{"formula": "Ga2AsP", "sg": "P-4m2", "case": "2 + 2 superlattice", "xc": "GFN1-xTB (tight binding)", "cell volume per atom [Å3/atom]": 23.2}
{"formula": "Pb₂Sn₂S₂TeSe", "sg": "Pmm2", "case": "periodic 2/2 multilayer", "xc": "MACE-MPA-0 (machine-learned potential)", "cell volume per atom [Å3/atom]": 30.1}